Ni3O6Rb (C2/m) by r²SCAN+rVV10 → density 4.37 g/cc, E_hull (compound itself excluded from the hull) -20 meV atom⁻¹, atomization energy per atom 4.49 eV atom⁻¹
FeRh2Sc (P4/mmm) by DFT (PBE) → density 8.38 g/cc, E_hull (compound itself excluded from the hull) 70 meV atom⁻¹, atomization energy per atom 5.60 eV atom⁻¹, N(EF) 0.52 per eV per atom
lutetium scandate (LuScO3) (R-3) by DFT (r2SCAN) → density 7.06 g/cc, E_hull (compound itself excluded from the hull) 47 meV atom⁻¹, atomization energy per atom 7.19 eV atom⁻¹
InNaSn2Sr2 (Pmc21), non-spin-polarized by DFT (PBE) → density 4.79 g/cc, atomization energy per atom 2.67 eV atom⁻¹, N(EF) 0.21 per eV per atom
BeF6KSb (P21) by DFT (r2SCAN) → density 3.30 g/cc, E_hull (compound itself excluded from the hull) 35 meV atom⁻¹, atomization energy per atom 4.35 eV atom⁻¹
B4WY (Pbam) by DFT (r2SCAN) → density 8.25 g/cc, E_hull (compound itself excluded from the hull) -44 meV atom⁻¹, atomization energy per atom 6.78 eV atom⁻¹
Sc5U3S8 (R-3m) by r²SCAN+rVV10 → density 6.53 g/cc, E_hull (compound itself excluded from the hull) 45 meV atom⁻¹, atomization energy per atom 5.94 eV atom⁻¹, N(EF) 0.78 per eV per atom
B2C6Ca (Fmm2) by DFT (r2SCAN) → density 2.16 g/cc, atomization energy per atom 6.90 eV atom⁻¹, N(EF) 0.01 per eV per atom
La3MnN4H (I4/mcm) by DFT (r2SCAN) → density 6.74 g/cc, E_hull (compound itself excluded from the hull) 4 meV atom⁻¹, atomization energy per atom 5.27 eV atom⁻¹
CsScO2 (Cmce) by DFT (r2SCAN) → density 3.93 g/cc, E_hull (compound itself excluded from the hull) 21 meV atom⁻¹, atomization energy per atom 5.46 eV atom⁻¹
barium hexafluorozirconate (BaZrF6) (Fm-3m) by DFT (PBE) → density 2.85 g/cc, E_hull (compound itself excluded from the hull) -15 meV atom⁻¹, atomization energy per atom 5.73 eV atom⁻¹
PtSc2Sn (Fm-3m) by DFT (r2SCAN) → density 8.35 g/cc, E_hull (compound itself excluded from the hull) 170 meV atom⁻¹, atomization energy per atom 5.12 eV atom⁻¹, N(EF) 0.57 per eV per atom
pyrochroite manganese hydroxide (P-3m1) by DFT (r2SCAN) → density 3.33 g/cc, E_hull (compound itself excluded from the hull) 2 meV atom⁻¹, atomization energy per atom 4.10 eV atom⁻¹ [lab value: density = 3.26 g/cm³]
lithium cobalt phosphate (LiCoPO4) (Cc) by r²SCAN+U → density 3.08 g/cc, E_hull (compound itself excluded from the hull) 12 meV atom⁻¹
Mn2Ni3Si (P63/mmc) by DFT (r2SCAN) → density 7.29 g/cc, E_hull (compound itself excluded from the hull) 0 meV atom⁻¹, atomization energy per atom 4.62 eV atom⁻¹, N(EF) 0.55 per eV per atom
MnSe2V (R3m) by DFT (r2SCAN) → density 5.11 g/cc, E_hull (compound itself excluded from the hull) 91 meV atom⁻¹, atomization energy per atom 4.15 eV atom⁻¹
Ge3IrSr (I4mm) by DFT (r2SCAN) → density 8.16 g/cc, E_hull (compound itself excluded from the hull) -44 meV atom⁻¹, atomization energy per atom 4.69 eV atom⁻¹, N(EF) 0.32 per eV per atom
CrFeO3 (R-3) by DFT (PBE) → density 5.17 g/cc, E_hull (compound itself excluded from the hull) 11 meV atom⁻¹, atomization energy per atom 5.30 eV atom⁻¹ [lab value: CrFeO3 (R-3c): density = 5 g/cm³]
lithium orthozirconate (Li4ZrO4) (Cmcm) by DFT (r2SCAN) → density 3.19 g/cc, E_hull (compound itself excluded from the hull) 58 meV atom⁻¹, atomization energy per atom 5.18 eV atom⁻¹ [lab value: Li4ZrO4 (monoclinic, Cc): density = 3.86 g/cm³]
Ba6Cr5Ge5O24 (I41/a) by r²SCAN+U → density 5.62 g/cc, E_hull (compound itself excluded from the hull) 122 meV atom⁻¹
NaReO4 (P3121) by DFT (r2SCAN) → density 3.54 g/cc, E_hull (compound itself excluded from the hull) 65 meV atom⁻¹, atomization energy per atom 5.25 eV atom⁻¹ [lab value: NaReO4 (I41/a): density = 5.39 g/cm³]
Ba2CdBeTe4 (I-42m) by r²SCAN+rVV10 → density 5.99 g/cc, E_hull (compound itself excluded from the hull) 102 meV atom⁻¹, atomization energy per atom 3.66 eV atom⁻¹
AsPdS (C2/c) by r²SCAN+rVV10 → density 6.01 g/cc, E_hull (compound itself excluded from the hull) 49 meV atom⁻¹, atomization energy per atom 3.91 eV atom⁻¹
NaCdCl3 (R-3), no spin by r²SCAN+rVV10 → density 3.32 g/cc, atomization energy per atom 2.99 eV atom⁻¹
SmIn6Ge (Pmma) by DFT (r2SCAN) → density 7.42 g/cc, N(EF) 0.42 per eV per atom
lutetium hafnate (Lu2Hf2O7) (P1) by DFT (r2SCAN) → density 10.02 g/cc, E_hull (compound itself excluded from the hull) 38 meV atom⁻¹, atomization energy per atom 7.56 eV atom⁻¹ [lab value: Lu2Hf2O7 (defect-fluorite, Fm-3m): density = 9.95 g/cm³]
LaRh3S2Tl (R-3m) by DFT (PBE) → density 8.36 g/cc, E_hull (compound itself excluded from the hull) 121 meV atom⁻¹, atomization energy per atom 4.98 eV atom⁻¹, N(EF) 0.46 per eV per atom
cobalt metavanadate (CoV2O6) (C2/c) by r²SCAN+U → density 3.56 g/cc, E_hull (compound itself excluded from the hull) -19 meV atom⁻¹
IrNa2Si3 (P63/mmc) by DFT (r2SCAN) → density 5.66 g/cc, E_hull (compound itself excluded from the hull) 29 meV atom⁻¹, atomization energy per atom 4.18 eV atom⁻¹, N(EF) 0.29 per eV per atom
H4LuY (P4/mmm) by DFT (r2SCAN) → density 6.72 g/cc, atomization energy per atom 3.74 eV atom⁻¹, N(EF) 0.20 per eV per atom
Ag2C6CuN6Na3 (C2/m) by DFT (r2SCAN) → density 2.76 g/cc, E_hull (compound itself excluded from the hull) 216 meV atom⁻¹, atomization energy per atom 4.88 eV atom⁻¹
Ir3Si5U2 (Ibam) by DFT (r2SCAN) → density 11.81 g/cc, E_hull (compound itself excluded from the hull) -28 meV atom⁻¹, atomization energy per atom 6.42 eV atom⁻¹, N(EF) 0.53 per eV per atom